NaYSSe [R3m]
functional: HISS
CBM effective mass: 0.50 m_e

HfNi2Si2 [I4/mmm], Cd substituting for Ni, 1 in 10
functional: r2SCAN meta-GGA
substitution energy: 3.0 eV

EuCu3Mn4O12 [Im-3]
functional: DFT (PBEsol)
remark: not the ground state
a: 7.187 Å

Sc2PSe [No. 166]
functional: r²SCAN+D3(BJ)
density of states within about 0.4 eV of the Fermi energy: 0.384 states/eV per atom

GaAlSTeSe [No. 1]
functional: DFT (PBEsol)
remark: doubtful
CBM effective mass: 0.39 m_e

Ru3Rh2CoAl6 [C2/m], Pt substituting for Ru (site 1 of 2), 1 in 6
functional: DFT (PBEsol)
density of states within about 0.4 eV of the Fermi energy: 0.291 states/eV per atom

HfTiN2 [No. 194]
functional: DFT (PBEsol)
remark: without LO-TO splitting
ω_max(Γ): 634 1/cm

MgC2(100) surface [No. 136], 11.8 Å film
functional: HISS
valence band maximum below the vacuum level: 7.6 eV

NaAg2Cl3(100) surface [No. 139], 5.8 Å film
functional: DFT (PBEsol)
E_surf: 0.4 J/m²

SnGe11 [No. 146], P_Ge center (site 2 of 7), 1 in 44
functional: r2SCAN meta-GGA
density of states within about 0.4 eV of the Fermi energy: 0.156 states/eV per atom

Co3Si(101) surface [No. 140], 6.0 Å film
functional: HSE06 hybrid DFT
remark: doubtful
vacuum work function: 4.6 eV

TaNbCrFe [P4mm], (110) surface, 8.6 Å film
functional: HISS
density of states within about 0.2 eV of the Fermi energy: 0.499 states/eV per atom
spin polarisation near the Fermi level: 2.06 %
largest atomic spin magnetic moment: 3.416 Bohr magnetons

MnFe4(0001) surface [No. 166], 4.0 Å film
functional: HSE06 hybrid DFT
net spin moment: 3.2 μB per atom

SrPbCuO3 [No. 15]
functional: r2SCAN meta-GGA
mean atomic volume: 15 Å3/atom

Fe2Co3Ga(10-10) surface [No. 164], 10.3 Å film
functional: HSE06 hybrid DFT
remark: doubtful: it includes the strain energy of another functional's geometry
E_surf: 2.2 J/m²

LaPt2Zn2 [P4/mmm], neutral Zn interstitial, 30-atom cell
functional: HSE06 hybrid DFT
density of states within about 0.4 eV of the Fermi energy: 0.390 states/eV per atom